Calculated properties

Compound & Space group & System & Theory & CBM depth below vacuum [eV] \\
\hline
lithium gallium telluride LiGaTe2 & R3m & (11-20) surface, 6.5-Å-thick slab & RPBE & 4.1 \\